## adsorbate-free AlAs(110), reaction Mg (adatom) + Al (top layer) → Mg (top layer) + Al (adatom) (an adatom's exchange into the top layer), in-plane supercell area 1.36 nm²
rev-vdW-DF2//r2SCAN+rVV10 results
remark: not checked against measurements; its electronic state is in doubt
energy barrier: 1.80 eV
ΔE‡_rev: 1.32 eV

## gaseous WF3Cl2, name: dichlorotrifluorotungsten
ωB97X-D3(BJ) results
E_ZPE: 0.261 eV
harmonic frequency of the softest vibrational mode: 105 cm⁻¹
max. harmonic vib. freq.: 737 cm⁻¹

## isolated Si⁰–Ti⁰ atom pair, lowest-lying state found, unrestricted orbitals
scalar-relativistic CCSD(T) results
remark: unlike r2SCAN's
Nα − Nβ at R = 0.3 Å: 4
Nα − Nβ at R = 0.8 Å: 6
Nα − Nβ at R = 1.3 Å: 0.00
Nα − Nβ at R = 2 Å: 0.00

## reaction cyclo[C(CHC)CHCHCHCH]* → CHCHCHC(CH)CHC* on Rh(111) precovered with 4.0 CO per nm², slab cell with a surface area of 1.01 nm²
r2SCAN+rVV10//rev-vdW-DF2 results
remark: not checked against measurements; the slab's lower magnetic state isn't used
reaction energy with each species adsorbed separately: 0.62 eV

## proton bound to oxygen at the 180-degree domain wall on (100) in polar orthorhombic (Pca21) Hf0.5Zr0.5O2, with the tetragonal pattern reversed and the polar layers in register, cations ordered in planes that alternate along c, charge +1, defect at (0.25, 0.75, 0.25) of the non-polar parent's cell, 3-fold O site, one defect per 51 Å² of wall
r2SCAN on r2SCAN+rVV10 geometries results
remark: not checked against measurements; uncorrected for its images' field, which can attract the wall
defect–wall interaction energy, with attraction counted as positive: 0.360 eV
energy difference between the two domains (absolute value): 0.003 eV

## gas-phase ion-pair formation e⁻ + SiCl3(OPh) → SiCl3⁻ + OPh⁺ + e⁻
r2SCAN-D4//ωB97X-D3(BJ) results
remark: not checked against measurements
thermochemical threshold Eth(0 K): 9.94 eV

## amorphous ternary oxide containing indium and gallium in a mole ratio of 3 to 1, In atom (bonded to 5 O; to 6 O without the defect; 2.31 Å from the defect) at an O vacancy holding one H (charge +1; as H on metal; the missing O was bonded to 4 In; nearest metals In at 2.1 Å, In at 2.2 Å, In at 2.3 Å, In at 3.0 Å and Ga at 3.3 Å)
LAK on r2SCAN geometries results
remark: such values missed their lab check, which had only other elements; a learned potential made the glass; the sign means little, as η is near 1
QCC C_Q for In-115: 130 MHz

## In-Ga-Zn oxide (amorphous, 4:1:1 metal atomic ratio), O atom (neighbours In at 2.09 Å (which has 5 O), In at 2.18 Å (5 O), In at 2.27 Å (5 O), In at 2.41 Å (5 O); 2.61 Å from the defect) at an O vacancy (charge 0; the missing O was bonded to 2 In and 1 Ga; nearest metals In at 1.6 Å, In at 1.8 Å, Ga at 2.8 Å, In at 3.2 Å and In at 3.9 Å), broadened by 1 eV, energy scale aligned to the experimental peak of ZnO
LAK with a full core hole on r2SCAN geometries results
remark: not checked against measurements; a learned potential made the glass; includes a lasting rearrangement of the glass
O K-edge σ_abs at peak 1 of 4: 1.08 Mb
oxygen K-edge photoabsorption cross section at peak 2 of 4: 0.85 Mb
maximum cross-section of the 3rd of 4 peaks in the O K-edge absorption spectrum: 0.35 Mb
O K-edge XAS peak cross-section (peak 4 of 4): 0.45 Mb

## In-Ga-Zn oxide (amorphous, 2:2:1 metal atomic ratio), In atom (neighbours O at 2.12, 2.13, 2.13, 2.14, 2.34 and 2.61 Å; nearest metal Ga at 3.18 Å), defect-free, melt-quenched sample 1
HSE06 ΔSCF on r2SCAN geometries results
remark: not checked against measurements; a learned potential made the glass
In 3d XPS binding energy shift vs. the mean over In atoms in the defect-free film: 0.22 eV

## Ir_6 cluster supported on a WS2 monolayer, most stable structure located, not reacted with the substrate
HSE06+D3(BJ)//r2SCAN+rVV10 results
remark: the same calculation in r2SCAN+rVV10 missed its lab check; rests on an intact structure that is metastable against reacting with the surface; the program warned about an electronic state
energy to split into supported clusters of 4 and 2 atoms: 3.87 eV

## the reaction Al(iPr-amd)(CH3)* → Al(iPr-amd)* + CH3* on Al-terminated θ-CuAl2(001), iPr-amd: N,N'-diisopropylacetamidinate
harmonic transition-state theory on optB88-vdW//rev-vdW-DF2 results
remark: the same calculation in rev-vdW-DF2 missed its lab check on barriers
log₁₀ of the forward rate constant kf (s⁻¹) at 200 °C: 6.5
log₁₀ of the forward rate constant kf (s⁻¹) at 300 °C: 7.9
log₁₀ of the forward rate constant kf (s⁻¹) at 400 °C: 8.9
log10(k_rev/s⁻¹) at 300 °C, per site at unit coverages: 8.7

## polar orthorhombic (Pca21) Hf0.5Zr0.5O2 with Ge on 6.25% of the cation sites and uncompensated vacancies on 3.12% of the O sites, stress-free, one quasi-random Hf15Zr15Ge2O62 cell, single domain, axis 1 the long one and 3 along the polarization as counted from fluorite
DFT-PBEsol results
remark: not checked against measurements; functionals disagree widely
d33: -3.3 pm/V
effective piezoelectric coefficient d33,f of a clamped film along c: -4.97 pm/V

## (110)-oriented silicon terminated with one hydrogen per topmost surface atom, reaction Si-H* + Si2H6 → Si-SiH2(SiH3)* + H2, in-plane cell area 1.25 nm²
r2SCAN+rVV10 results
length of the new Si-Si bond in the product: 2.37 Å

## displacement of one H2O from [Cu(H2O)6]²⁺(aq) by H2PO4⁻(aq) to form [Cu(H2PO4)(H2O)5]⁺(aq), ligand, in any protonation state: phosphate
LC-ωPBE-D3(BJ)/SMD//B3LYP-D4 with no outer waters results
remark: the same calculation in ωB97M-V/SMD missed its lab check; the method's mean absolute error on like measurements is 8.8 log units
log₁₀ K_bind (25 °C): 6.7

## alpha-aluminum(III) oxide, Cu interstitial, charge 0, spin 1/2, about C1 symmetry, nucleus: Al with 5 O at 1.79 to 2.21 Å and 1 Cu at 2.12 Å, with the most spin
DFT-HSE06 results
remark: this charge is never the stable one
²⁷Al quadrupolar coupling constant: -19.2 MHz
EFG asymmetry parameter η: 0.09
net unpaired spin inside the atomic Voronoi polyhedron: 0.255 electrons
s-orbital spin population in the atom's PAW sphere: 0.121 electrons
PAW-sphere p spin population of the atom: 0.073 electrons
Nd↑ − Nd↓ in the atom's PAW sphere: 0.008 electrons

## the aqueous conversion of [Cu(C2H3N3)(H2O)2]⁺ (T-shaped, singlet, ligand bound by 1 ring N, protonated at ring N) to [Cu(C2H3N3)(H2O)]⁺ (linear, singlet, ligand bound by 1 ring N, protonated at ring N), balanced by liquid water; ligand, in any protonation state: 1,2,3-triazole
ωB97M-V/SMD//B3LYP-D4 with no outer waters results
remark: not checked against measurements
standard Gibbs free energy change at 25 °C: -1.4 kJ/mol

## a free-standing (001) film of 8 cation layers cut from polar orthorhombic (Pca21) Hf0.5Zr0.5O2, polar axis c, Hf and Zr in alternate planes, with 2 H2O taken up on each face per 26 Å² cell, faces named by its polarization as cut
r2SCAN+rVV10 results
remark: this method missed its lab check; the film left that phase as it relaxed, and what it became depends on the search; rough, as the bare film leaves this phase
ΔE_ads per H2O vs. the bare slab (exothermic if negative): -1.765 eV

## a-SiO2 with a surface OH coverage of 4.1 per nm², reaction O-[C6H12BO2]* + MoO2Cl2 → O-MoOCl2(O[C6H12BO2])* at a full inhibitor layer of pinacolborane (bound by HBpin + H* → BC6H12O2* + H2; 2.8 per nm²), in-plane cell area 1.45 nm²
ωB97M-V//r2SCAN+rVV10 results
remark: not checked against measurements; an unconfirmed saddle; one patch of a glass that a learned potential made; the reference layer relaxed to a lower form; the slab has a lower form
ΔETS (vs. separated reactants): 0.61 eV
ETS − EIS, with the adsorbed state as initial state (IS): 1.13 eV

## clean (110) surface of tungsten, (diisopropylamino)silane adsorbed on a full inhibitor layer of aniline (bound by aniline → C6H6N* + ½ H2; 2.0 per nm²), in-plane cell area 1.48 nm²
transition-state theory on optB88-vdW//r2SCAN+rVV10 results
remark: not checked against measurements; with estimated vibrations
activation energy for molecular desorption from the Arrhenius equation at 250 °C: 3.09 eV
lg(k_des/s⁻¹), molecular desorption, T = 150 °C: -18.1
lg(k_des/s⁻¹), molecular desorption, T = 250 °C: -11.1
lg(k_des/s⁻¹), molecular desorption, T = 350 °C: -6.3

## substitutional C at the Si site 3.0 Å below the Co/Si-terminated CoSi(100) surface, C moves off-site on relaxation
BEEF-vdW on rescaled rev-vdW-DF2 geometries results
remark: the same calculation in rev-vdW-DF2 missed its lab check on pure metals; the clean slab may be magnetic
substitution energy E_subst with CH4 gas minus 2 H2 as the C source and solid Si as the Si sink: 4.93 eV

## HfO2 (polar orthorhombic, No. 29) doped with La on 6.25% of cation sites and F on 3.12% of anion sites, unstressed, one Hf30La2O62F2 SQS, uniform polarization inversion, polar → tetragonal → reversed polar
HSE06 on r2SCAN+rVV10 geometries results
remark: not checked against measurements; the tetragonal structure is distorted
ferroelectric switching barrier: 64.2 meV per formula unit

## isolated Ca⁰–Xe⁰ atom pair, energies in the center-of-mass system, collision at zero impact parameter, lowest state found
scalar-relativistic CCSD(T) results
remark: not checked against measurements
r_min(E = 1 eV): 2.740 Å
r_min(E = 3 eV): 2.335 Å
r_min(E = 10 eV): 1.935 Å
r_min(E = 30 eV): 1.576 Å
r_min(E = 100 eV): 1.195 Å
r_min(E = 300 eV): 0.885 Å

## AlN glass, reaction Al-N + NH3 → Al-NH2 + H-N of one molecule with one Al-N bond, for one 1.86 Å bond chosen for a low-energy transition state, attacked Al bonded to 4 N, leaving N bonded to 4 Al at 86°, 107° and 162° to that bond
PBE0-D3(BJ) on r2SCAN+rVV10 geometries results
remark: not checked against measurements; a learned potential made the glass; other bonds change too; the search is unsure in glasses with a metal
reactant complex energy with respect to the isolated molecule and the empty glass: -0.33 eV

## GeSi3 (space group P-4m2), Ta on Si's site, an ordered alloy, on the 2g site with 2 Si + 2 Ge neighbours at a mean 2.38 Å
DD-RSH-CAM results
remark: this method missed its lab check
max. stable charge state q: 1 e
minimum stable charge q_min: -1 e